Computed values

We ran r2SCAN on YNiAl [P-62m] and found that its 4d-projected local density of states at the Fermi level per eV per yttrium atom is 0.87, its 3d-projected local density of states at the Fermi level per eV per nickel atom is 0.50 and its 3p-projected local density of states at the Fermi level per eV per aluminum atom is 0.67.
We ran r2SCAN on ZrWAl [R-3m] and found that its 4d-projected local density of states at the Fermi level per eV per zirconium atom is 0.66, its 5d-projected local density of states at the Fermi level per eV per tungsten atom is 0.50 and its 3p-projected local density of states at the Fermi level per eV per aluminum atom is 0.17.
When W6Mo [R-3] is calculated with r2SCAN, the 5d-projected local density of states at the Fermi level per eV per tungsten atom is 0.33 and the 4d-projected local density of states at the Fermi level per eV per molybdenum atom is 0.42.
When La3Si4 [Immm] is calculated with r2SCAN, the 5d-projected local density of states at the Fermi level per eV per lanthanum atom is 0.65, the 4f-projected local density of states at the Fermi level per eV per lanthanum atom is 0.11 and the 3p-projected local density of states at the Fermi level per eV per silicon atom is 0.25.